First-principles data

crystal, case, functional, remark, result
SiO₂(101) surface in the α-cristobalite phase with a silanol number of 4.9 OH/nm² (single silanols), "etch step (*CH2)SiF2(CH3) + HF(g) + NH3(g) → *CH3 + NH3(g) + SiF3(CH3)(g) (HF breaking the last Si-C back bond, with NH3 as the proton's relay), 1.63 nm² surface cell", r2SCAN+rVV10, a proton is already shared or passed in the adsorbed state; the saddle covers only a later part of the step, zero-point correction to the activation barrier (from the adsorbed state) -0.09 eV
non-crystalline In-Ga oxide of metal composition In:Ga = 3:1, "In atom (bonded to 6 O; 3.48 Å from the defect) at an O vacancy holding one H (charge -1; as H on metal; the missing O was bonded to 2 In and 2 Ga; nearest metals Ga at 1.8 Å, In at 2.3 Å, In at 2.6 Å, Ga at 3.4 Å and Ga at 3.5 Å)", r²SCAN, "such values missed their lab check, which had only other elements; a learned potential made the glass; the structure isn't a minimum in HSE06; it may ionize in a larger cell; metals trap two of the electrons, and in HSE06 such forms are almost never as stable as charge +1; includes a lasting rearrangement of the glass", quadrupole coupling C_Q of ¹¹⁵In 68 MHz; field-gradient asymmetry η 0.89